{"compound": "a-InGaZnO4 obtained at a quenching rate of 3 K ps⁻¹", "system": "O atom (neighbours Zn at 1.90 Å (which has 4 O), Zn at 1.91 Å (4 O), In at 2.09 Å (4 O); 2.4 Å from the defect) at an O vacancy with one H 4.1 Å away (charge 0; as H on metal; the missing O was bonded to 1 In, 1 Ga and 1 Zn; the metals nearest to the vacant site are In at 2.2 Å, Zn at 2.3 Å, In at 2.5 Å, Zn at 2.5 Å and Zn at 3.2 Å)", "method": "LAK on r2SCAN geometries", "remark": "a learned potential made the glass; the structure isn't a minimum in HSE06; it may ionize in a larger cell; this form is never the stable one in HSE06", "s-projected atomic spin population (PAW sphere) [electrons]": 0.006, "spin-up minus spin-down p occupancy of the atom's PAW sphere [electrons]": 0.036}